PBE+D3(BJ) gives Ga2SbBi (P4mm) (at 6 GPa) a theoretical band gap E$_g$ of 0.0 eV.